{"compound": "Y2Pd5Cu5", "space_group": "Pmmm", "system": "Zr-on-Y substitution (18-fold site), 1 in 4", "method": "DFT-HSE06", "remark": "doubtful: it includes the strain energy of another functional's geometry", "substitution energy [eV]": 1.56}
{"compound": "In2AlAs3", "space_group": "C2221", "system": "Si-on-As substitution (next to 2 Al and 2 In), 1 in 12", "method": "vdW-DF3-opt1", "remark": "doubtful: it includes the strain energy of another functional's geometry", "substitution energy [eV]": 1.66}
{"compound": "Gd2S3", "space_group": "Pnma", "system": "As substituting for S (site 3 of 3), 1 in 24", "method": "SCAN+rVV10", "remark": "doubtful: it includes the strain energy of another functional's geometry", "substitution energy [eV]": 3.01}
{"compound": "YTiNbIr2", "space_group": "I-4m2", "system": "Ni-on-Ir substitution, 1 in 10", "method": "DFT-r2SCAN", "substitution energy [eV]": 1.51}
{"compound": "Sc3Te4", "space_group": "P-1", "system": "I substituting for Te (4-fold site), 1 in 20", "method": "PET-MAD-S 1.6 (machine-learned potential)", "substitution energy [eV]": 0.40}
{"compound": "Hf2O", "space_group": "Pnnm", "system": "N-on-O substitution, 1 in 8", "method": "MACE-MPA-0 (machine-learned potential)", "substitution energy [eV]": 1.68}
{"compound": "orthorhombic perovskite ZnGeO3", "system": "Ti-on-Ge substitution, 1 in 8", "method": "r²SCAN+D3(BJ)-ATM", "substitution energy [eV]": -4.59}
{"compound": "rocksalt GaTe", "system": "Bi-on-Ga substitution, 1 in 27", "method": "DFT-PBEsol", "remark": "doubtful", "substitution energy [eV]": 0.56}
{"compound": "FePtCu2", "space_group": "I-4m2", "system": "Zn substituting for Pt, 1 in 8", "method": "DFT-PBEsol", "substitution energy [eV]": 0.66}
{"compound": "CdAt3", "space_group": "C2", "system": "I-on-At substitution (site 1 of 4), 1 in 24", "method": "DFT-r2SCAN", "substitution energy [eV]": -0.06}
{"compound": "Nb4Sn3", "space_group": "I4/mmm", "system": "Ga-on-Sn substitution (14-fold site), 1 in 15", "method": "r²SCAN+rVV10", "remark": "doubtful", "substitution energy [eV]": -0.13}
{"compound": "YGa2Sb", "space_group": "P4/mmm", "system": "Sn substituting for Sb, 1 in 8", "method": "DFT-PBEsol", "substitution energy [eV]": 0.02}
{"compound": "In2Al4As3Sb3", "space_group": "P1", "system": "P substituting for As (next to 3 Al and 1 In), 1 in 6", "method": "DFT-r2SCAN", "substitution energy [eV]": 0.04}
{"compound": "Al3P2As", "space_group": "P-4m2", "system": "Si-on-Al substitution (site 4 of 4), 1 in 24", "method": "DFT-PBEsol", "substitution energy [eV]": 1.52}
{"compound": "ScZr2P", "space_group": "Cmcm", "system": "Sb-on-P substitution, 1 in 6", "method": "MS-PBEl", "remark": "doubtful: it includes the strain energy of another functional's geometry", "substitution energy [eV]": 1.52}
{"compound": "GeSi7C7Sn", "space_group": "P3m1", "system": "Ga-on-Si substitution (site 4 of 7), 1 in 21", "method": "r²SCAN+D3(BJ)", "substitution energy [eV]": -0.89}
{"compound": "Cs2LiIrBr6", "space_group": "P-3m1", "system": "Cl substituting for Br, 1 in 18", "method": "SCAN+rVV10", "remark": "doubtful: it includes the strain energy of another functional's geometry", "substitution energy [eV]": -0.31}
{"compound": "Hf2ZrSn2Se10", "space_group": "P-1", "system": "Br-on-Se substitution (next to 1 Hf and 2 Sn), 1 in 20", "method": "HSE06+D3(BJ)", "remark": "doubtful: it includes the strain energy of another functional's geometry", "substitution energy [eV]": -0.82}
{"compound": "YB6", "space_group": "Pm-3m", "system": "Mg-on-Y substitution, 1 in 8", "method": "r²SCAN-L", "remark": "doubtful: it includes the strain energy of another functional's geometry", "substitution energy [eV]": 2.74}
{"compound": "CaLaFe2O6", "space_group": "Pmn21", "system": "Y-on-La substitution, 1 in 4", "method": "r²SCAN+rVV10", "remark": "doubtful: it includes the strain energy of another functional's geometry", "substitution energy [eV]": 0.15}
{"compound": "CuIn2Bi2", "space_group": "C2/c", "system": "Mg-on-In substitution, 1 in 12", "method": "DFT-r2SCAN", "substitution energy [eV]": -0.34}
{"compound": "TiW2", "space_group": "Fd-3m", "system": "Hf-on-Ti substitution, 1 in 8", "method": "DFT-PBEsol", "substitution energy [eV]": -0.60}
{"compound": "Ti2Pd9Al", "space_group": "P4/mmm", "system": "Ga-on-Al substitution, 1 in 4", "method": "DFT-PBEsol", "substitution energy [eV]": 0.58}
{"compound": "NbV4Fe5", "space_group": "P4/mmm", "system": "Ru-on-Fe substitution (14-fold site), 1 in 20", "method": "DFT-PBEsol", "substitution energy [eV]": -0.07}
{"compound": "TaNb2Al", "space_group": "P4/mmm", "system": "Mo-on-Ta substitution, 1 in 8", "method": "DFT-PBEsol", "substitution energy [eV]": 0.06}
{"compound": "PtNi2Si3", "space_group": "R3m", "system": "Bi-on-Si substitution (site 1 of 3), 1 in 12", "method": "DFT-PBEsol", "substitution energy [eV]": 1.63}
{"compound": "BiAlF6", "space_group": "R-3", "system": "Ge substituting for Bi, 1 in 4", "method": "DFT-HSE06", "substitution energy [eV]": 2.26}
{"compound": "WAs2", "space_group": "C2/m", "system": "Ru-on-W substitution, 1 in 12", "method": "DFT-PBEsol", "substitution energy [eV]": -0.08}
{"compound": "Mg2IrZn2", "space_group": "C2/c", "system": "In-on-Zn substitution, 1 in 12", "method": "DFT-r2SCAN", "substitution energy [eV]": 0.28}
{"compound": "A15 W", "system": "substitutional Sn (14-fold site), 1 in 32", "method": "DFT-PBEsol", "substitution energy [eV]": 1.69}
{"compound": "ZrNbMoN3", "space_group": "P-3m1", "system": "In-on-Mo substitution, 1 in 8", "method": "r²SCAN+D3(BJ)", "substitution energy [eV]": 2.23}
{"compound": "Hf5Si3", "space_group": "P63/mcm", "system": "In-on-Si substitution, 1 in 12", "method": "mBEEF", "remark": "doubtful: it includes the strain energy of another functional's geometry", "substitution energy [eV]": 1.73}